Computed values

compound; system; theory; remark; shortest B-N distance from the solute [angstrom]; shortest B-Si distance from the solute [angstrom]; q_Bader of the B solute [e]; volume of the Voronoi polyhedron around the B solute [Å3]
B in an interstitial site at the commensurate WSi2(110)/TiN(111) interface, WSi2 in its tetragonal form and TiN with N termination; most stable site, one solute atom per 0.71 nm², matched at 4:9 surface cells, rotated by 0.2°, TiN strained by 1.2% and 0.4%; r2SCAN; an idealized interface, with no sites tried inside the TiN; 1.52; 2.03; -0.54; 9.8